DFT results

Crystal; Method; Remark; Result
PtCl2(CO) + NH3 → PtH(NH2)Cl2(CO) (gas phase, oxidative addition); ωB97M-V//ωB97X-D3(BJ); this method missed its lab check on activation energies; enthalpic barrier at 298 K from infinitely separated reactants along the singlet reaction path 45.3 kJ/mol
CF3C(O)CC(CF)O(ads) → CF2C(O)CC(CF)O(ads) + F(ads) on the Cu(111) surface; r2SCAN+rVV10//rev-vdW-DF2; not checked against measurements; reaction energy for separately adsorbed reactants and products 0.44 eV